Computed values

- intermediate in the aqueous oxidation of the Si-Si bond of SiH(OSiH3)(SiH3)-SiH3 (a cluster model of silicon's native oxide) by H2O2, 3 further explicit waters, etchant at 1 mol/L, multistep oxidation; at this point: adduct: ωB97M-V/SMD//B3LYP-D4 Si-Si Wiberg bond order (bond to the leaving group) 0.92, IAO partial charge of the central Si 0.71 e, q_IAO(leaving Si) 0.33 e
- elementary step N2* → 2N* on the Cu(111) surface: optB88-vdW//rev-vdW-DF2 (remark: the same calculation in rev-vdW-DF2 missed its lab check) activation energy from the adsorbed reactant 3.90 eV, transition-state energy referenced to the vapor-phase reactant 3.80 eV
- molecular O2 trapped interstitially in an amorphous In/Ga/Zn oxide, In:Ga:Zn = 1:2:1, at a void-edge site hosting molecular O2 (S = 1) at q = 0, neither O coordinated to a metal: DD-PBE0 (remark: a learned potential made the glass; not checked against measurements, and a related check on crystals missed; one site in one model) (0/-2) charge transition level below the CBM 0.85 eV, (0/-1) charge transition level below the CBM 1.01 eV, (-1/-2) charge transition level below the CBM 0.69 eV
- (101)-oriented α-cristobalite SiO2 with 4.9 single surface silanol groups per square nanometer, etch step (*O)3SiBr + HF(g) + H2O(g) → (*O)3SiF + HBr(g) + H2O(g) (HF replacing Br, with H2O as the proton's relay), 1.63 nm² surface cell: RPBE//r²SCAN+rVV10 (remark: not checked against measurements) combined adsorption energy E_ads of both molecules in the pre-reaction complex (negative if favourable) -0.77 eV, E(separated products) − E(separated reactants) -0.65 eV, energy change on forming the adsorbed products from the separated reactants -0.72 eV, combined desorption energy of the two volatile products 0.07 eV